Simulation summary

HSE06 on r²SCAN geometries predicts that SiGe (F-43m) with Se on 1.56% of the Ge sites (3.7×10²⁰ cm⁻³) (ordered alloy, periodic array of neutral dopants, at the undoped r2SCAN lattice, no spin-orbit coupling) (remark: not checked against measurements; its carriers are neither clearly free nor bound) has a calculated occupied–unoccupied gap of the doped cell on the sampled k-grid of 0.165 eV. HSE06 on r²SCAN geometries predicts that ZnTe (F-43m) with In on 6.25% of the Zn sites (1.1×10²¹ cm⁻³) (periodic array of neutral dopants, at the undoped r2SCAN+rVV10 lattice, no spin-orbit coupling) (remark: not checked against measurements; its carriers are neither clearly free nor bound) has a calculated occupied–unoccupied gap of the doped cell on the sampled k-grid of 0.156 eV. HSE06 on r²SCAN geometries gives crystalline InAs (F-43m) containing 6.25 Cl_As impurities per hundred As sites (1.1×10²¹ cm⁻³) (periodic array of neutral dopants, at the undoped r2SCAN+rVV10 lattice, site symmetry mm2, no spin-orbit coupling) (remark: not checked against measurements; the host is distorted throughout the cell) a calculated occupied–unoccupied gap of the doped cell on the sampled k-grid of 0.841 eV. HSE06 on r²SCAN geometries predicts that orthorhombic Pmc2₁ MgZnO2 with W at 2.6×10²¹ cm⁻³ on 12.5% of Mg sites (ordered alloy, periodic array of neutral dopants, at the undoped r2SCAN lattice, no spin-orbit coupling) (remark: not checked against measurements; the host is distorted throughout the cell) has a calculated occupied–unoccupied gap of the doped cell on the sampled k-grid of 1.924 eV. HSE06 on r²SCAN geometries predicts that crystalline AlSb (F-43m) containing 6.25 Sn_Al impurities per hundred Al sites (1.1×10²¹ cm⁻³) (periodic array of neutral dopants, at the undoped r2SCAN+rVV10 lattice, no spin-orbit coupling) (remark: not checked against measurements; a negative gap means that bands overlap; its carriers are neither clearly free nor bound) has a calculated occupied–unoccupied gap of the doped cell on the sampled k-grid of -0.251 eV. LAK on r²SCAN geometries predicts that 4H-SiC (P63mc) with Se on 2.78% of the C sites (1.3×10²¹ cm⁻³) (periodic array of neutral dopants, site beside 4 Si (hexagonal), at the undoped r2SCAN lattice, site symmetry m, no spin-orbit coupling) (remark: not checked against measurements; another form is close in energy, and other methods may prefer it) has a calculated occupied–unoccupied gap of the doped cell on the sampled k-grid of 0.581 eV. LAK on r²SCAN geometries gives MgZnO2 (Pmc21) with Si on 12.5% of the Zn sites (2.6×10²¹ cm⁻³) (ordered alloy, periodic array of neutral dopants, at the undoped r2SCAN lattice, site symmetry m, no spin-orbit coupling) (remark: not checked against measurements; the host is distorted throughout the cell) a calculated occupied–unoccupied gap of the doped cell on the sampled k-grid of 1.675 eV. LAK on r²SCAN geometries predicts that Ce-doped cubic SrTiO3 (Pm-3m) with 6.25% of the Ti sites substituted (1.0×10²¹ cm⁻³) (periodic array of neutral dopants, at the undoped r2SCAN lattice, no spin-orbit coupling) (remark: not checked against measurements; forms that distort the whole host were lower) has a calculated occupied–unoccupied gap of the doped cell on the sampled k-grid of 2.585 eV.